DFT (r2SCAN) run on low-density a-InGaZnO4 (ρ = 5.24 g/cm³), In atom (bonded to 6 O at 2.15 to 2.53 Å), non-defective cell, melt-quench realization 8 (remark: such values missed their lab check, which had only other elements; a learned potential made the glass) finished: ¹¹⁵In C_Q = 222 MHz, asymmetry parameter η of the electric field gradient tensor = 0.83
DFT (r2SCAN) run on amorphous In-Ga oxide (In:Ga = 3:1), In atom (bonded to 5 O at 2.10 to 2.18 Å), defect-free, quenched sample 4 (remark: such values missed their lab check, which had only other elements; a learned potential made the glass) finished: ¹¹⁵In C_Q = 144 MHz, asymmetry parameter η of the electric field gradient tensor = 0.45
DFT (r2SCAN) run on amorphous indium-gallium oxide (1:1 In:Ga), In atom (bonded to 5 O; to 6 O without the defect; 3.77 Å from the defect) at an O vacancy holding one H (charge -1; as H on metal; the missing O was bonded to 1 In and 2 Ga; nearest metals In at 1.5 Å, Ga at 1.7 Å, Ga at 2.7 Å, Ga at 3.5 Å and In at 3.7 Å) (remark: such values missed their lab check, which had only other elements; a learned potential made the glass; metals trap two of the electrons, and in HSE06 such forms are almost never as stable as charge +1; the sign means little, as η is near 1) finished: ¹¹⁵In C_Q = -230 MHz, asymmetry parameter η of the electric field gradient tensor = 0.96
DFT (r2SCAN) run on amorphous 4:2:3 indium-gallium-zinc oxide, In atom (bonded to 5 O; 3.97 Å from the defect) at interstitial H (charge -1; as a hydroxyl; nearest metals Zn at 2.6 Å, In at 2.6 Å, In at 2.7 Å, Ga at 2.8 Å and Ga at 3.1 Å) (remark: such values missed their lab check, which had only other elements; a learned potential made the glass; it may ionize in a larger cell; metals trap two of the electrons, and in HSE06 such forms are almost never as stable as charge +1) finished: ¹¹⁵In C_Q = 313 MHz, asymmetry parameter η of the electric field gradient tensor = 0.73
LAK on r²SCAN geometries run on amorphous indium-zinc oxide (1:5 In:Zn), In atom (bonded to 6 O at 2.14 to 2.47 Å), non-defective cell, melt-quench realization 1 (remark: such values missed their lab check, which had only other elements; a learned potential made the glass) finished: ¹¹⁵In C_Q = 178 MHz
HSE06 on r²SCAN geometries run on amorphous 2:2:1 indium-gallium-zinc oxide, In atom (bonded to 6 O; 2.76 Å from the defect) at interstitial H (charge +1; as a hydroxyl; nearest metals Zn at 2.4 Å, Zn at 2.6 Å, In at 2.7 Å, In at 2.7 Å and In at 2.8 Å) (remark: such values missed their lab check, which had only other elements; a learned potential made the glass; the sign means little, as η is near 1) finished: ¹¹⁵In C_Q = -102 MHz
DFT (r2SCAN) run on amorphous indium-zinc oxide (1:2 In:Zn), In atom (with a share of the trapped electrons; neighbours O at 2.13, 2.25, 2.28 and 2.32 Å; nearest metal Zn at 2.62 Å; 4.24 Å from the defect) at interstitial H (charge -1; as a hydroxyl; nearest metals Zn at 2.5 Å, Zn at 2.5 Å, Zn at 2.6 Å, Zn at 2.6 Å and In at 2.7 Å) (remark: such values missed their lab check, which had only other elements; a learned potential made the glass; it may ionize in a larger cell; metals trap two of the electrons, and in HSE06 such forms are almost never as stable as charge +1) finished: ¹¹⁵In C_Q = -352 MHz, asymmetry parameter η of the electric field gradient tensor = 0.22
DFT (r2SCAN) run on amorphous In-Ga-Zn oxide (In:Ga:Zn = 4:1:1), In atom (bonded to 6 O at 2.09 to 2.34 Å), defect-free, quenched sample 3 (remark: such values missed their lab check, which had only other elements; a learned potential made the glass) finished: ¹¹⁵In C_Q = -209 MHz, asymmetry parameter η of the electric field gradient tensor = 0.62
LAK on r²SCAN geometries run on In2O3 with an amorphous structure, In atom (bonded to 5 O; to 4 O without the defect; 2.64 Å from the defect) at interstitial H (charge -1; as a hydroxyl; nearest metals In at 2.6 Å, In at 2.7 Å, In at 2.8 Å, In at 2.8 Å and In at 3.1 Å) (remark: such values missed their lab check, which had only other elements; a learned potential made the glass; it may ionize in a larger cell; metals trap two of the electrons, and in HSE06 such forms are almost never as stable as charge +1; includes a lasting rearrangement of the glass; the sign means little, as η is near 1) finished: ¹¹⁵In C_Q = 183 MHz
HSE06 on r²SCAN geometries run on amorphous In-Zn oxide (In:Zn = 1:1), In atom (bonded to 6 O at 2.02 to 2.41 Å), defect-free, quenched sample 4 (remark: such values missed their lab check, which had only other elements; a learned potential made the glass) finished: ¹¹⁵In C_Q = -357 MHz
HSE06 on r²SCAN geometries run on amorphous 5:1:6 indium-gallium-zinc oxide, In atom (bonded to 5 O at 2.07 to 2.18 Å), non-defective cell, melt-quench realization 4 (remark: such values missed their lab check, which had only other elements; a learned potential made the glass) finished: ¹¹⁵In C_Q = 242 MHz
LAK on r²SCAN geometries run on amorphous 5:1:3 indium-gallium-zinc oxide, In atom (bonded to 6 O at 2.07 to 2.37 Å), non-defective cell, melt-quench realization 4 (remark: such values missed their lab check, which had only other elements; a learned potential made the glass) finished: ¹¹⁵In C_Q = 257 MHz